DFT results

Compound & Space group & System & Theory & Electron affinity [eV] \\
\hline
VMoF$_{6}$ (vanadium molybdenum fluoride) & R$\bar{3}$ & (10$\bar{1}$0) face, 4.5 Å film & HSE06 hybrid DFT & 5.40 \\
stannous selenide (SnSe) & - & (110)-oriented film, about 8 Å thick & LAK & 3.61 \\